DFT-LDA predicts that an ordered Mg₀.₅Zn₀.₅F₂(100) slab (space group No. 65) (thickness t = 6.5 Å) has a mean distance to the nearest neighbour of 1.922 Å, a distance between the film's outermost nuclei of 6.019 Å and a shortest distance between two atoms of 1.869 Å.
DFT (PBE) predicts that an Au₂Ni₃Sn₂(001) slab (space group No. 12) (thickness t = 10.0 Å) has a mean distance to the nearest neighbour of 2.559 Å, a distance between the film's outermost nuclei of 8.268 Å and a shortest distance between two atoms of 2.516 Å.
DFT (PBE) gives a 2D slab of TaNbW₂S₈ a mean distance to the nearest neighbour of 2.434 Å, a height between the outermost atoms of 3.136 Å, a lattice constant a of 6.549 Å, a lattice constant b of 11.37 Å, a mean distance from Nb to its 6 nearest neighbours of 2.468 Å and a mean distance from Ta to its 6 nearest neighbours of 2.464 Å.
DFT (r2SCAN) gives a rhombohedral cadmium metatitanate(101̄1) slab (thickness t = 4.3 Å) a mean distance to the nearest neighbour of 1.885 Å, a distance between the film's outermost nuclei of 3.471 Å and a shortest distance between two atoms of 1.774 Å.
DFT (PBEsol) gives the (111) surface of PtIn2 (space group Fm-3m) (14.7 Å film) a mean distance to the nearest neighbour of 2.751 Å, a distance between the film's outermost nuclei of 12.78 Å and a shortest distance between two atoms of 2.744 Å.
DFT (PBEsol) gives a B₃AlP₂As₂(010) slab (space group No. 8) (thickness t = 6.8 Å) a mean distance to the nearest neighbour of 2.025 Å, a distance between the film's outermost nuclei of 6.242 Å and a shortest distance between two atoms of 1.892 Å.
DFT (PBEsol) predicts that a TiNbO₄(100) slab (space group No. 119) (thickness t = 3.9 Å) has a mean distance to the nearest neighbour of 1.866 Å, a distance between the film's outermost nuclei of 2.312 Å and a shortest distance between two atoms of 1.781 Å.
DFT (PBEsol) predicts that a WMoO₅(010) slab (space group No. 38) (thickness t = 7.5 Å) has a mean distance to the nearest neighbour of 1.864 Å, a distance between the film's outermost nuclei of 6.304 Å and a shortest distance between two atoms of 1.784 Å.
DFT-LDA predicts that a tetrapalladium sulfide(100) slab (space group No. 114) (thickness t = 10.1 Å) has a mean distance to the nearest neighbour of 2.291 Å, a distance between the film's outermost nuclei of 8.908 Å and a shortest distance between two atoms of 2.232 Å.
DFT (PBE) predicts that a (100)-oriented film of ordered W₀.₅Mo₀.₅Si₂ (approximately 9 Å in thickness, {110}-oriented in the parent tetragonal frame, tantalum in place of the outermost molybdenum) has a mean distance to the nearest neighbour of 2.561 Å, a height between the outermost atoms of 6.965 Å and a distance from a replaced site to the nearest atom of the rest of the film of 2.640 Å.
PBE+D3(BJ) predicts that a 2D slab of MoReS₄ (space group No. 12) (2L) has a mean distance to the nearest neighbour of 2.388 Å, a height between the outermost atoms of 9.317 Å and a mean spacing of the layers of 6.031 Å.
DFT (r2SCAN) gives an Al₂NP(100) slab (space group No. 115) (thickness t = 8.9 Å) a mean distance to the nearest neighbour of 2.028 Å, a distance between the film's outermost nuclei of 7.840 Å and a shortest distance between two atoms of 1.870 Å.
DFT (PBEsol) predicts that a (100)-oriented film of tin antimonide (ca. 15 Å thick, outermost tin exchanged for lead) has a mean distance to the nearest neighbour of 3.021 Å, a height between the outermost atoms of 11.98 Å and a distance from a replaced site to the nearest atom of the rest of the film of 3.087 Å.
DFT (PBEsol) predicts that the (001) surface of ZrNi4As2 (space group P42/mnm) (7.4 Å film) has a mean distance to the nearest neighbour of 2.369 Å, a distance between the film's outermost nuclei of 5.918 Å and a shortest distance between two atoms of 2.283 Å.
DFT (PBEsol) gives the (100) surface of PtNiGe (space group Pmmn) (9.8 Å film) a mean distance to the nearest neighbour of 2.353 Å, a distance between the film's outermost nuclei of 8.850 Å and a shortest distance between two atoms of 2.282 Å.
rev-vdW-DF2 gives a sheet of WMoSeTe3 (space group Pm) (1 layer) a mean distance to the nearest neighbour of 2.638 Å, a height between the outermost atoms of 3.709 Å, a lattice constant a of 3.471 Å and a lattice constant b of 6.010 Å.
DFT (PBE) predicts that a Sn₃SeTe₂(112̄0) slab (space group No. 164) (thickness t = 8.9 Å) has a mean distance to the nearest neighbour of 2.900 Å, a distance between the film's outermost nuclei of 6.934 Å and a shortest distance between two atoms of 2.800 Å.
DFT (PBEsol) predicts that a Cd₃SeTe₂(100) slab (space group No. 119) (thickness t = 6.8 Å) has a mean distance to the nearest neighbour of 2.683 Å, a distance between the film's outermost nuclei of 5.004 Å and a shortest distance between two atoms of 2.596 Å.
DFT (PBE) gives an inverse Heusler Mn₂RuSi(110) slab (thickness t = 4.1 Å) a mean distance to the nearest neighbour of 2.494 Å, a distance between the film's outermost nuclei of 3.191 Å and a shortest distance between two atoms of 2.449 Å.
DFT (PBE) gives the (010) surface of Sc2InAlN4 (space group C2/m) (4.8 Å film) a mean distance to the nearest neighbour of 2.033 Å, a distance between the film's outermost nuclei of 3.195 Å and a shortest distance between two atoms of 1.875 Å.
DFT (PBE) gives a CoAuSi₂(100) slab (space group No. 31) (thickness t = 3.5 Å) a mean distance to the nearest neighbour of 2.238 Å, a distance between the film's outermost nuclei of 2.366 Å and a shortest distance between two atoms of 2.142 Å.
DFT (PBEsol) predicts that a Hf₂ZrTi₂N₅(110) slab (space group No. 139) (thickness t = 4.4 Å) has a mean distance to the nearest neighbour of 2.127 Å, a distance between the film's outermost nuclei of 2.296 Å and a shortest distance between two atoms of 2.086 Å.
DFT (PBEsol) gives an ordered RuP₀.₅As₀.₅(010) slab (space group No. 31) (thickness t = 5.6 Å) a mean distance to the nearest neighbour of 2.371 Å, a distance between the film's outermost nuclei of 4.999 Å and a shortest distance between two atoms of 2.307 Å.
DFT (PBEsol) gives a BaSrNF(112̄0) slab (space group No. 160) (thickness t = 3.8 Å) a mean distance to the nearest neighbour of 2.385 Å, a distance between the film's outermost nuclei of 2.237 Å and a shortest distance between two atoms of 2.354 Å.